Computed values

| Formula | Symmetry | Theory | Remark | Result |
|---|---|---|---|---|
| CoSb2F8 | C2/m | r2SCAN+U+rVV10 and HSE06 | has imaginary modes | high-frequency dielectric constant 2.41; refr. index 1.55; optical birefringence 0.088; reflectance in the transparent region below the gap 0.047; αe 13.9 Å³ per formula unit; maximum polar LO phonon wavenumber 606 cm-1 |
| cubic MgZrIrAl | No. 216 | hybrid DFT (HSE06) | - | high-frequency dielectric constant 16.5; refr. index 4.06; optical birefringence 0.000; reflectance in the transparent region below the gap 0.365; αe 13.2 Å³ per formula unit |
| rhombohedral ScBr3 | No. 148 | r2SCAN and r2SCAN+rVV10 | - | high-frequency dielectric constant 3.89; ionic contribution to the dielectric constant 3.42; refr. index 1.97; optical birefringence 0.164; reflectance in the transparent region below the gap 0.107; αe 14.0 Å³ per formula unit |
| monoclinic Sr2CaF7 | No. 12 | hybrid DFT (HSE06) | - | high-frequency dielectric constant 2.74; refr. index 1.65; optical birefringence 0.401; reflectance in the transparent region below the gap 0.061; αe 12.3 Å³ per formula unit |
| trigonal NaNiIO6 | No. 149 | hybrid DFT (HSE06) | - | high-frequency dielectric constant 4.32; refr. index 2.08; optical birefringence 0.658; reflectance in the transparent region below the gap 0.123; αe 13.7 Å³ per formula unit |
| brownmillerite-type Sr2In2O5 | - | hybrid DFT (HSE06) | - | high-frequency dielectric constant 3.62; refr. index 1.90; optical birefringence 0.032; reflectance in the transparent region below the gap 0.097; αe 15.6 Å³ per formula unit |
| rhombohedral AgZnF3 | No. 167 | hybrid DFT (HSE06) | - | high-frequency dielectric constant 2.66; refr. index 1.63; optical birefringence 0.008; reflectance in the transparent region below the gap 0.057; αe 5.28 Å³ per formula unit |
| SrBiCuS3 | Pnma | DFT (r2SCAN) | - | high-frequency dielectric constant 8.42; ionic contribution to the dielectric constant 30.8; refr. index 2.90; optical birefringence 0.085; reflectance in the transparent region below the gap 0.238; αe 22.9 Å³ per formula unit |